{"formula": "ZrSeTe", "case": "freestanding sheet, at the lattice parameters of MoSeTe", "xc": "DFT-PBEsol", "mean density of states in a window of roughly ±0.2 eV centred on E_F [states/eV per atom]": 1.243}
{"formula": "orthorhombic CoCuSi2", "sg": "Pmn21", "case": "-1.5% isotropic strain within the (100) plane", "xc": "DFT-PBEsol", "mean density of states in a window of roughly ±0.2 eV centred on E_F [states/eV per atom]": 0.358}
{"formula": "monoclinic ordered Sn0.125Si0.375Ge0.5", "sg": "Cm", "case": "-0.75% isotropic strain within the (100) plane", "xc": "DFT-PBEsol", "mean density of states in a window of roughly ±0.2 eV centred on E_F [states/eV per atom]": 0.070, "energy relative to the unstrained structure [meV/atom]": 1.555, "mean in-plane stress σ_∥ (positive = tensile) [GPa]": -1.367}
{"formula": "trigonal chromium disulfide", "sg": "P-3m1", "xc": "rev-vdW-DF2", "mean density of states in a window of roughly ±0.2 eV centred on E_F [states/eV per atom]": 0.663, "mean Fermi speed [10⁵ m/s]": 2.702, "spin polarization around the Fermi energy [%]": 85.85, "maximum spin magnetic moment on a single atom [μB]": 2.302}
{"formula": "trigonal Mo2Co2NiSi4", "sg": "P3m1", "xc": "revPBE", "mean density of states in a window of roughly ±0.2 eV centred on E_F [states/eV per atom]": 0.498}
{"formula": "tetragonal YTiO2S", "sg": "P4/mmm", "case": "at the lattice parameters of PrTiO2S", "xc": "DFT-PBE", "mean density of states in a window of roughly ±0.2 eV centred on E_F [states/eV per atom]": 0.367}
{"formula": "CoAu3AgCd3", "sg": "P4mm", "xc": "WC", "mean density of states in a window of roughly ±0.2 eV centred on E_F [states/eV per atom]": 0.562, "spin polarization around the Fermi energy [%]": -46.95, "maximum spin magnetic moment on a single atom [μB]": 1.439}
{"formula": "tetragonal Nb4IrCu3", "sg": "P4/mmm", "xc": "DFT (r2SCAN)", "mean density of states in a window of roughly ±0.2 eV centred on E_F [states/eV per atom]": 0.692}